Simulation summary

crystal  space group  functional  result
Ti2CrRu  P4/mmm  r2SCAN  on-site magnetic moment m_Ti -0.30 μB; on-site magnetic moment m_Cr 2.17 μB; on-site magnetic moment m_Ru 0.15 μB
FeCo4Ga  C2/m  r2SCAN  on-site magnetic moment m_Fe 3.01 μB; on-site magnetic moment m_Ga -0.06 μB
Zr3Co8Ir  R3m  r2SCAN  on-site magnetic moment m_Ir 0.47 μB
Cs3CuCd2Cl9  P-3m1  r²SCAN+rVV10  on-site magnetic moment m_Cu 0.56 μB
tetragonal MnTiN2  I4_1/amd  r2SCAN  on-site magnetic moment m_Mn 3.45 μB; on-site magnetic moment m_Ti -0.15 μB; on-site magnetic moment m_N 0.05 μB
monoclinic SrVO3  P2_1/m  r²SCAN+U  on-site magnetic moment m_V 0.75 μB
Ti5Fe4In  P4/mmm  r2SCAN  on-site magnetic moment m_In 0.03 μB
triclinic FeNi7Rh2  P-1  r2SCAN  on-site magnetic moment m_Fe 3.19 μB; on-site magnetic moment m_Rh 0.74 μB